Calculated properties

Within transition-state theory on rev-vdW-DF2//r2SCAN+rVV10, the etch step (*NH)(*O)SiF2 + HF(g) → (*O)SiF3···*NH2 (HF adding across the Si-N back bond, with a neighbouring group of the surface as the proton's relay; once the site has reacted with 1 HF) on a-Si2N2O (1.7 NH2 nm⁻², 3.4 OH nm⁻², 3.4 NH nm⁻²) (at the Si initially coordinated to two F (1.58, 1.60 Å), one O (1.62 Å) and one N (1.68 Å), 1.18 nm² surface cell) (remark: r2SCAN+rVV10 missed its lab check on barriers; a higher saddle may lie on the way; its edge-sharing tetrahedra may be unusually reactive; one patch of a glass that a learned potential made; one site of one small amorphous model; the surface is metastable, as it has a lower form) is found to have a log base 10 of the number of barrier crossings per second per open site from the gas at 250 °C and 1 Torr of -0.7, a log base 10 of the number of barrier crossings per second per open site from the gas at 600 °C and 1 Torr of 0.2, a decadic logarithm of the barrier-crossing rate constant in s⁻¹ from the adsorbed state at 25 °C of -8.6, a decadic logarithm of the barrier-crossing rate constant in s⁻¹ from the adsorbed state at 250 °C of 0.3 and a decadic logarithm of the barrier-crossing rate constant in s⁻¹ from the adsorbed state at 600 °C of 4.9.
Within transition-state theory on rev-vdW-DF2//r2SCAN+rVV10, the etch step CF4(g) → CF3 (on 2 Ti) + F (on 1 Ti) (CF4 breaking its C-F bond) on clean TiN(100) slab (surface area of 1.16 nm² per cell) (remark: not checked against measurements) is found to have a log10 of the rate in s⁻¹ at which a free site reacts over the barrier with the gas at 1 Torr, 25 °C of -7.5, a log10 of the rate in s⁻¹ at which a free site reacts over the barrier with the gas at 1 Torr, 250 °C of -2.9, a log10 of the rate in s⁻¹ at which a free site reacts over the barrier with the gas at 1 Torr, 600 °C of -0.2, a common logarithm of the elementary-step rate constant in s⁻¹ at 25 °C, referenced to the adsorbed state of 0.1 and a common logarithm of the elementary-step rate constant in s⁻¹ at 250 °C, referenced to the adsorbed state of 5.7.
Within transition-state theory on HSE06-D3(BJ)//r2SCAN+rVV10, the reaction SiHCl3(g) → SiHCl2* + Cl* (dissociative adsorption; SiHCl2 goes to the Ge atom and Cl to the B atom) at the two atoms of one dimer (bare Ge and bare B) on otherwise H-covered Ge(001)-2×1 (2.56 nm² cell) (remark: r2SCAN+rVV10 missed its lab check on barriers) is found to have a decadic logarithm of the rate per available site in 1/s, from the gas phase over the barrier, at 1 Torr and 300 °C of 1.3, a decadic logarithm of the rate per available site in 1/s, from the gas phase over the barrier, at 1 Torr and 400 °C of 1.2, a decadic logarithm of the rate per available site in 1/s, from the gas phase over the barrier, at 1 Torr and 500 °C of 1.2, a log k (base 10, s⁻¹) referenced to the adsorbed state, T = 300 °C of 7.9, a log k (base 10, s⁻¹) referenced to the adsorbed state, T = 400 °C of 8.4 and a log k (base 10, s⁻¹) referenced to the adsorbed state, T = 500 °C of 8.8.
The etch step CH3F(g) → CH3 (on 2 Ni) + F (on 2 Ni) (CH3F breaking its C-F bond) on bare Ni(100) surface (surface area of 0.96 nm² per cell) was studied in transition-state theory on r2SCAN+rVV10 (remark: not checked against measurements; a lower path may exist), where its log10 of the rate in s⁻¹ at which a free site reacts over the barrier with the gas at 1 Torr, 25 °C equals -3.8, its log10 of the rate in s⁻¹ at which a free site reacts over the barrier with the gas at 1 Torr, 250 °C equals -0.6, its log10 of the rate in s⁻¹ at which a free site reacts over the barrier with the gas at 1 Torr, 600 °C equals 1.4, its common logarithm of the elementary-step rate constant in s⁻¹ at 25 °C, referenced to the adsorbed state equals -0.4, its common logarithm of the elementary-step rate constant in s⁻¹ at 250 °C, referenced to the adsorbed state equals 5.3 and its common logarithm of the elementary-step rate constant in s⁻¹ at 600 °C, referenced to the adsorbed state equals 8.4.
The ligand transfer F* + SiBr4 → Br* + SiFBr3, which hands Br to a top In atom (originally bonded to 3 O and 3 F) on fluorinated bixbyite In2O3(111), with 3.4 F per nm² (1.78 nm² cell) was studied in transition-state theory on HSE06-D3(BJ)//r2SCAN+rVV10 (remark: r2SCAN+rVV10 missed its lab check on barriers; a higher saddle may lie on the way; a lower path may exist; the barrier may be largely the molecule's release from another site), where its log10 of the rate in s⁻¹ at which a free site reacts over the barrier with the gas at 1 Torr, 250 °C equals 0.2 and its log10 of the rate in s⁻¹ at which a free site reacts over the barrier with the gas at 1 Torr, 350 °C equals 0.3.
Within transition-state theory on r2SCAN+rVV10, the etch step CF4(g) → CF (on 3 Nb) + 3 F (each on 3 Nb) (CF4 breaking its C-F bond) on bare Nb(110) surface (surface area of 1.23 nm² per cell) (remark: not checked against measurements) is found to have a log10 of the rate in s⁻¹ at which a free site reacts over the barrier with the gas at 1 Torr, 25 °C of -8.5, a log10 of the rate in s⁻¹ at which a free site reacts over the barrier with the gas at 1 Torr, 250 °C of -3.3, a log10 of the rate in s⁻¹ at which a free site reacts over the barrier with the gas at 1 Torr, 600 °C of -0.3, a common logarithm of the elementary-step rate constant in s⁻¹ at 25 °C, referenced to the adsorbed state of -1.2 and a common logarithm of the elementary-step rate constant in s⁻¹ at 250 °C, referenced to the adsorbed state of 4.8.
Within transition-state theory on r2SCAN+rVV10, the etch step (*Ge)3Ge(NH2) + H2O(g) → (*Ge)2Ge(NH2)(OH) + *GeH (H2O breaking the Ge-Ge back bond) on H-terminated Ge(111) (one H per surface Ge atom) (simulation cell of 1.25 nm²) (remark: this method missed its lab check on barriers) is found to have a log base 10 of the number of barrier crossings per second per open site from the gas at 25 °C and 1 Torr of -26.6, a log base 10 of the number of barrier crossings per second per open site from the gas at 250 °C and 1 Torr of -14.4, a log base 10 of the number of barrier crossings per second per open site from the gas at 600 °C and 1 Torr of -7.8, a decadic logarithm of the barrier-crossing rate constant in s⁻¹ from the adsorbed state at 25 °C of -22.6, a decadic logarithm of the barrier-crossing rate constant in s⁻¹ from the adsorbed state at 250 °C of -8.5 and a decadic logarithm of the barrier-crossing rate constant in s⁻¹ from the adsorbed state at 600 °C of -1.0.
The reaction N-H* + BMe3 → N-BMe2* + CH4 (first ligand exchange) on (0001) surface of β-Si3N4 covered with NH2 (6.0 nm⁻²) and NH (6.0 nm⁻²) (in-plane supercell area of 1.50 nm²) was studied in transition-state theory on HSE06-D3(BJ)//r2SCAN+rVV10 with a CCSD(T) cluster correction (remark: r2SCAN+rVV10 missed its lab check on barriers), where its decadic logarithm of the rate of passage over the barrier (s⁻¹ per empty site) starting from gas at 1 Torr and 100 °C equals -10.7, its decadic logarithm of the rate of passage over the barrier (s⁻¹ per empty site) starting from gas at 1 Torr and 200 °C equals -8.6, its decadic logarithm of the rate of passage over the barrier (s⁻¹ per empty site) starting from gas at 1 Torr and 300 °C equals -7.2, its decadic logarithm of the rate of passage over the barrier (s⁻¹ per empty site) starting from gas at 1 Torr and 400 °C equals -6.2, its decadic logarithm of the unimolecular rate constant (s⁻¹) for reaction of the adsorbed complex at 100 °C equals -8.4 and its decadic logarithm of the unimolecular rate constant (s⁻¹) for reaction of the adsorbed complex at 200 °C equals -3.8.